Simulation summary

## a free-standing (110) film of 8 cation layers cut from monoclinic (P21/c) ZrO2, with 3 NH3 taken up on each face per 39 Å² cell
one-shot HSE06 on r²SCAN+rVV10 orbitals and geometries results
remark: not checked against measurements; some molecules are loosely bound and turn easily; sensitive to the arrangement of H; the k-mesh can miss a band edge
two-surface average ionization energy (IE): 6.12 eV
E_vac − E_CBM averaged over both faces: 0.89 eV
computed electronic band gap (counting any surface states): 5.2 eV

## free-standing (111) slab of monoclinic (P21/c) Hf0.5Zr0.5O2 with 5 cation layers, 49 Å² in-plane cell with alternate Hf and Zr layers, 4 O replaced by 4 × 2 F at each of the two surfaces
r²SCAN+rVV10 results
remark: not checked against measurements; the k-mesh can miss a band edge
IP (surface with the higher vacuum level): 9.90 eV
surface ionization potential on the side where the vacuum level lies lower: 9.70 eV
χ (face with higher E_vac): 5.51 eV
electron affinity of the surface with the lower vacuum level: 5.31 eV
computed electronic band gap (counting any surface states): 4.4 eV

## substrate-free HfO2 film 8 cation layers thick, cut parallel to the (010) plane of the antipolar Pbca crystal, indices based on a 10.0 × 5.2 × 5.0 Å unit cell, bare surfaces
one-shot HSE06 on r²SCAN+rVV10 orbitals and geometries results
remark: not checked against measurements; the k-mesh can miss a band edge
two-surface average ionization energy (IE): 9.09 eV
E_vac − E_CBM averaged over both faces: 3.86 eV
computed electronic band gap (counting any surface states): 5.2 eV